Formula, System, Method, Remark, Result
MgO(100) surface without adsorbates, "one impact of a neutral 25 eV H atom, normal incidence, on a line 1.09 Å from O and 1.11 Å from Mg, both at the top, slab at 0 K, depth measured down from the highest host atom, negative above it", r2SCAN molecular dynamics, "one trajectory, not a mean", "E_kin,slab(t = 34.1 fs) 1.71 eV; E_kin,slab(t = 76 fs) 2.62 eV"
rearranged form of amorphous Si3N4 with NH2 and NH, "one impact of a neutral 50 eV Ar atom, incident along the normal, on a line that passes 1.32 Å from N 3.1 Å below the top and 1.86 Å from N 2.8 Å below the top, slab at 0 K, depths below the host's highest atom, negative above it", r2SCAN molecular dynamics, "one trajectory, not a mean; a learned potential made the glass", "E_kin,slab(t = 260 fs) 9.33 eV"
a-SiO2 with an areal Si-CH3 density of 4.1 per nm², "one impact of a neutral 15 eV Ar atom, perpendicular incidence, aimed 0.1 Å off the highest Si atom, path 1.28 Å from H (1.7 Å above the top) and 1.40 Å from C (0.8 Å above the top), substrate at 0 K, depths from the host's highest atom, positive downward, negative above", r2SCAN molecular dynamics, "the total energy wasn't well conserved; one trajectory, not a mean; a learned potential made the glass", "E_kin,slab(t = 196 fs) 4.97 eV; E_kin,slab(t = 519.7 fs) 2.94 eV"
monolayer of MoS2, "one impact of a neutral 25 eV Xe atom, incident along the normal, aimed at a point 0.1 Å from the highest Mo atom, on a line that passes 1.77 Å from S at the top and 1.80 Å from S at the top, slab at 0 K, depths below the host's highest atom, negative above it", r2SCAN molecular dynamics, "one trajectory, not a mean", "E_kin,slab(t = 111.6 fs) 5.80 eV; E_kin,slab(t = 196.6 fs) 4.83 eV; E_kin,slab(t = 230.5 fs) 6.19 eV; E_kin,slab(t = 255.4 fs) 6.58 eV; E_kin,slab(t = 303.7 fs) 5.67 eV; E_kin,slab(t = 346.1 fs) 6.74 eV"
"hydroxylated monoclinic HfO2(001), with 7.6 bridging OH per nm², after adding 7.6 HF per nm²", "one impact of a neutral 25 eV Ar atom, incident along the normal, aimed at a point 0.1 Å from the highest Hf atom, on a line that passes 0.70 Å from F at the top and 1.99 Å from H at the top, slab at 0 K, depths below the host's highest atom, negative above it", r2SCAN molecular dynamics, "the total energy wasn't well conserved; one trajectory, not a mean", "E_kin,slab(t = 447.1 fs) 4.58 eV"
adsorbate-free α-Al2O3(0001), "one impact of a neutral 25 eV Ar atom, incident along the normal, aimed at a point 0.1 Å from the highest Al atom, on a line that passes 0.10 Å from Al at the top and 1.61 Å from O 0.1 Å below the top, slab at 0 K, depths below the host's highest atom, negative above it", r2SCAN molecular dynamics, "one trajectory, not a mean", "E_kin,slab(t = 87.6 fs) 8.55 eV; E_kin,slab(t = 108.6 fs) 7.04 eV; E_kin,slab(t = 129.6 fs) 7.13 eV; E_kin,slab(t = 150.6 fs) 7.76 eV; E_kin,slab(t = 171.6 fs) 5.66 eV; E_kin,slab(t = 213.6 fs) 5.12 eV"
clean amorphous InGaZnO4 surface, "one impact of a neutral 15 eV Ar atom, θ = 0°, aim point 0.1 Å from the topmost In atom, impact parameters 1.69 Å to O at the top and 0.10 Å to In at 1.2 Å below the top, T = 0 K, depth positive below the host's topmost atom and negative above", r2SCAN molecular dynamics, "one trajectory, not a mean; a learned potential made the glass", "E_kin,slab(t = 1.3 fs) 0.00 eV; E_kin,slab(t = 8.9 fs) 0.00 eV; E_kin,slab(t = 16.6 fs) 0.02 eV; E_kin,slab(t = 24.6 fs) 0.28 eV; E_kin,slab(t = 34.4 fs) 2.49 eV; E_kin,slab(t = 38.1 fs) 5.04 eV"
Cl-terminated Si0.5Ge0.5(100)-(2×1) (one Cl per dimer atom), "one impact of a neutral 15 eV Ar atom, normal incidence, aimed at a point 0.1 Å from the middle of the widest gap between the top atoms, trajectory passing 1.85 Å from a Ge atom 1.2 Å below the top and 0.23 Å from a Ge atom 2.5 Å below the top, slab at 0 K, depth measured down from the host's highest atom, negative above it", r2SCAN molecular dynamics, "one trajectory, not a mean", "E_kin,slab(t = 1.3 fs) 0.00 eV; E_kin,slab(t = 8.9 fs) 0.00 eV; E_kin,slab(t = 16.6 fs) 0.00 eV; E_kin,slab(t = 24.3 fs) 0.03 eV; E_kin,slab(t = 32.2 fs) 0.12 eV; E_kin,slab(t = 40.2 fs) 0.25 eV"
"(110) face of tungsten, initially clean, with 14.2 F per nm² added", "one impact of a neutral 15 eV Ar atom, incident along the surface normal, path 1.68 Å from F at 1.6 Å above the top and 1.37 Å from F at 1.3 Å above the top, substrate at 0 K, depths relative to the highest host atom, positive downward", r2SCAN molecular dynamics, "one trajectory, not a mean", "E_kin,slab(t = 71.4 fs) 4.64 eV; E_kin,slab(t = 87 fs) 3.34 eV; E_kin,slab(t = 101.1 fs) 3.17 eV; E_kin,slab(t = 114.6 fs) 3.65 eV; E_kin,slab(t = 127.9 fs) 3.33 eV; E_kin,slab(t = 169.4 fs) 5.14 eV"
pristine Cu(111), "one impact of a neutral 5 eV O atom, perpendicular impact on a slab at 0 K, lateral offsets of 0.71 and 1.90 Å from two uppermost Cu atoms, depth positive below the highest host atom and negative above", r2SCAN molecular dynamics, "the total energy wasn't well conserved; one trajectory, not a mean", "E_kin,slab(t = 1.2 fs) 0.00 eV; E_kin,slab(t = 9 fs) 0.02 eV; E_kin,slab(t = 15.8 fs) 0.05 eV; E_kin,slab(t = 22.2 fs) 0.80 eV; E_kin,slab(t = 24.7 fs) 2.14 eV; E_kin,slab(t = 32.5 fs) 2.79 eV"
clean Si(100)-p(2×2) with buckled dimers, "one impact of a neutral 50 eV Ar atom, along the normal, straight-in line passing 1.31 Å from Si (z = −0.7 Å) and 0.90 Å from Si (z = −1.4 Å), z from the top, slab at 0 K, depth convention positive below the host's highest atom", r2SCAN molecular dynamics, "one trajectory, not a mean", "E_kin,slab(t = 0.8 fs) 0.00 eV; E_kin,slab(t = 5 fs) 0.00 eV; E_kin,slab(t = 9.2 fs) 0.00 eV; E_kin,slab(t = 13.5 fs) 0.04 eV; E_kin,slab(t = 17.9 fs) 0.76 eV; E_kin,slab(t = 23.2 fs) 9.57 eV"
pristine Pt(111), "one impact of a neutral 4 eV Xe atom, 45° off-normal incidence, aimed along a line 0.89 Å from one top-layer Pt atom and 1.11 Å from another, substrate temperature 0 K, depths relative to the highest substrate atom, negative above it", r2SCAN molecular dynamics, "one trajectory, not a mean", "E_kin,slab(t = 1.3 fs) 0.00 eV; E_kin,slab(t = 27.2 fs) 0.00 eV; E_kin,slab(t = 53.6 fs) 0.00 eV; E_kin,slab(t = 80.1 fs) 0.00 eV; E_kin,slab(t = 107.2 fs) 0.01 eV; E_kin,slab(t = 136.4 fs) 0.14 eV"